First-principles data

We ran G0W0@ωB97X-D3(BJ)//ωB97X-D3(BJ) on gaseous SiCl3(dmp) (name: trichloro(3-dimethylaminopropyl)silane) (remark: not checked against measurements) and found that its EB of occupied level 19 (numbered from the HOMO, degenerate levels grouped) is 20.8 eV, its EB of occupied level 20 (numbered from the HOMO, degenerate levels grouped) is 22.9 eV, its EB of occupied level 21 (numbered from the HOMO, degenerate levels grouped) is 24.9 eV, its EB of occupied level 22 (numbered from the HOMO, degenerate levels grouped) is 25.1 eV, its EB of occupied level 23 (numbered from the HOMO, degenerate levels grouped) is 26.0 eV and its EB of occupied level 24 (numbered from the HOMO, degenerate levels grouped) is 28.8 eV.
We ran G0W0@ωB97X-D3(BJ)//ωB97X-D3(BJ) on gaseous BMe2(hfac) (name: (hexafluoroacetylacetonato)dimethylborane) and found that its EB of occupied level 19 (numbered from the HOMO, degenerate levels grouped) is 19.8 eV.
We ran G0W0@ωB97X-D3(BJ)//ωB97X-D3(BJ) on gaseous CoCp(PF3) (name: (cyclopentadienyl)(trifluorophosphine)cobalt) (remark: not checked against measurements) and found that its EB of occupied level 19 (numbered from the HOMO, degenerate levels grouped) is 14.1 eV, its EB of occupied level 20 (numbered from the HOMO, degenerate levels grouped) is 15.7 eV, its EB of occupied level 21 (numbered from the HOMO, degenerate levels grouped) is 16.1 eV, its EB of occupied level 22 (numbered from the HOMO, degenerate levels grouped) is 17.3 eV, its EB of occupied level 23 (numbered from the HOMO, degenerate levels grouped) is 17.5 eV and its EB of occupied level 24 (numbered from the HOMO, degenerate levels grouped) is 18.0 eV.